{"compound": "V2NbGa2", "space_group": "P4/mbm", "method": "SCAN+rVV10", "remark": "doubtful: it includes the strain energy of another functional's geometry", "heat of formation [eV per atom]": -0.3}
{"compound": "Ag3Hf4Ru", "space_group": "P4/mmm", "method": "r²SCAN-L", "heat of formation [eV per atom]": -0.1}
{"compound": "CrHf2Rh", "space_group": "P4/mmm", "method": "PET-OMat-S (machine-learned potential)", "heat of formation [eV per atom]": -0.4}
{"compound": "HgSe", "space_group": "P63/mmc", "method": "HSE06 hybrid DFT", "remark": "doubtful: it includes the strain energy of another functional's geometry", "heat of formation [eV per atom]": -0.2, "measured": "HgSe (α, F-43m): formation enthalpy = -60 kJ/mol, or -0.311 eV/atom (298.15 K, third-law evaluation, gas flow vapour pressure)"}
{"compound": "PdAgCu3", "space_group": "C2/c", "method": "MACE-MPA-0 (machine-learned potential)", "heat of formation [eV per atom]": 0.0}
{"compound": "C30H36Br2N2S4", "space_group": "P-1", "method": "TM", "remark": "doubtful: it includes the strain energy of another functional's geometry", "heat of formation [eV per atom]": -0.1}
{"compound": "Ca3MgO16Te4", "space_group": "C2", "method": "DFT (PBEsol)", "heat of formation [eV per atom]": -1.8}
{"compound": "Cu2O3Pb", "space_group": "Cmmm", "method": "r2SCAN meta-GGA", "heat of formation [eV per atom]": -0.8}
{"compound": "Br4Cl2PdTl2", "space_group": "I4/mmm", "method": "r2SCAN meta-GGA", "heat of formation [eV per atom]": -0.8}
{"compound": "LaCdPb", "space_group": "P63mc", "method": "AM05", "heat of formation [eV per atom]": -0.4}
{"compound": "Ag5Ba", "space_group": "P6/mmm", "method": "DFT-LDA", "remark": "doubtful: it includes the strain energy of another functional's geometry", "heat of formation [eV per atom]": -0.1}
{"compound": "As2CuIn3Se2", "space_group": "P-4m2", "method": "PET-MAD-S 1.6 (machine-learned potential)", "heat of formation [eV per atom]": -0.5}
{"compound": "ordered ZrW0.5Mo0.5S4", "space_group": "Pmm2", "method": "r²SCAN-L", "remark": "doubtful: it includes the strain energy of another functional's geometry", "heat of formation [eV per atom]": -1.1}
{"compound": "Ag3SO4F", "space_group": "P-43m", "method": "SevenNet-0 (machine-learned potential)", "heat of formation [eV per atom]": -0.9}
{"compound": "Ir2LaSiSn", "space_group": "I4mm", "method": "rMS-RPBEl", "heat of formation [eV per atom]": -0.8}
{"compound": "CuHfPd2", "space_group": "I4/mmm", "method": "r2SCAN meta-GGA", "heat of formation [eV per atom]": -0.7}
{"compound": "AsHRb2Si", "space_group": "P2_1/m", "method": "DFT-LDA", "heat of formation [eV per atom]": -0.4}
{"compound": "TaSn2S6", "space_group": "C2/m", "method": "rVV10", "heat of formation [eV per atom]": -0.7}
{"compound": "AlAu6Zr", "space_group": "P4/mmm", "method": "MACE-MPA-0 (machine-learned potential)", "heat of formation [eV per atom]": -0.2}
{"compound": "Zr2VGe6", "space_group": "C222", "method": "r2SCAN meta-GGA", "heat of formation [eV per atom]": -0.4}
{"compound": "Al6N5Sb", "space_group": "R3", "method": "PET-OMAD-S (machine-learned potential)", "heat of formation [eV per atom]": -0.9}
{"compound": "ordered InO3Br0.5Cl0.5", "space_group": "R3m", "method": "rSCAN", "remark": "doubtful: it includes the strain energy of another functional's geometry", "heat of formation [eV per atom]": -0.2}
{"compound": "NiCo6Pt", "space_group": "P-6m2", "method": "r²SCAN+rVV10", "heat of formation [eV per atom]": -0.1}
{"compound": "NaGaSb", "space_group": "C2/m", "method": "r2SCAN meta-GGA", "heat of formation [eV per atom]": -0.4}
{"compound": "Cs2I6Sn double perovskite", "method": "r²SCAN+D3(BJ)-ATM", "heat of formation [eV per atom]": -1.3}
{"compound": "Cd6SSe4Te", "space_group": "P3m1", "method": "DFT (PBEsol)", "heat of formation [eV per atom]": -0.5}
{"compound": "Al3As2In3Sb4", "space_group": "P3m1", "method": "PET-OMat-S (machine-learned potential)", "heat of formation [eV per atom]": -0.2}
{"compound": "C22H12Te4", "space_group": "P-1", "method": "HSE06+D3(BJ)", "remark": "doubtful: the cell isn't fully relaxed", "heat of formation [eV per atom]": 0.2}
{"compound": "C6H6Br2N2O", "space_group": "P-1", "method": "SOGGA11", "remark": "doubtful: it includes the strain energy of another functional's geometry", "heat of formation [eV per atom]": -0.1}
{"compound": "ordered In0.5Ga0.5P0.5Sb0.5", "space_group": "R3m", "method": "SevenNet-l3i5+D3(BJ) (machine-learned potential)", "heat of formation [eV per atom]": -0.1}
{"compound": "Al2Mg3S5Se", "space_group": "R3", "method": "DFT-LDA", "remark": "doubtful: it includes the strain energy of another functional's geometry", "heat of formation [eV per atom]": -1.3}
{"compound": "AgGaTe2", "space_group": "P3m1", "method": "HSE06 hybrid DFT", "remark": "doubtful: it includes the strain energy of another functional's geometry", "heat of formation [eV per atom]": -0.2, "measured": "AgGaTe2 (I-42d): formation enthalpy = -140.2 kJ/mol"}